Calculated properties

According to HSE06 hybrid DFT, C4H6N4O (space group P21/c) has a theoretical band gap of 4.99 eV.
At the r2SCAN meta-GGA level, Sb2(SO4)3 (space group P21/c) shows a theoretical band gap of 4.72 eV.
At the r2SCAN meta-GGA level, tetragonal Ba2Au3Ga4Sb (space group P-4m2) shows a theoretical band gap of 0.00 eV.
At the r2SCAN meta-GGA level, triclinic Nb2Te4O13 (space group P-1) shows a theoretical band gap of 3.05 eV.
According to HSE06 hybrid DFT, Na2LiBi (space group P63/mmc) has a theoretical band gap of 0.53 eV.
According to HSE06 hybrid DFT, monoclinic C4H5EuN2O7S (space group P21/c) has a theoretical band gap of 1.83 eV.
According to HSE06 hybrid DFT, tetragonal Rb3KPo2 (space group P-4m2) has a theoretical band gap of 2.17 eV.
At the r2SCAN meta-GGA level, YScMg2 (space group P4/mmm) shows a theoretical band gap of 0.00 eV.